Simulation summary

Q: What does transition-state theory on r2SCAN+rVV10 (no better than guessing on published processes) give for the initial uptake of tetraisopropoxohafnium after the inhibitor butanethiol (100 Pa; a full layer wherever it stays) on bare Cu(111) versus amorphous SiO2 with 4.1 OH per nm² (precursor at 10 Pa) (remark: this method missed its lab check on sticking probabilities; first steps on ideal surfaces, not a film's selectivity; one patch of a glass that a learned potential made; the limits are for a further step that takes 1 s or no time; the slab has a lower form; this approach missed its lab check on selectivity; uptake on Cu(111) is rough)?
A: The log10 uptake-rate ratio, Cu(111) over SiO₂, at 150 °C (lower bound) is -43.6, the log10 uptake-rate ratio, Cu(111) over SiO₂, at 250 °C (lower bound) is -36.8, the upper bound on log10 of the uptake-rate ratio, Cu(111) to SiO₂, at 150 °C is -38.9 and the upper bound on log10 of the uptake-rate ratio, Cu(111) to SiO₂, at 250 °C is -33.0.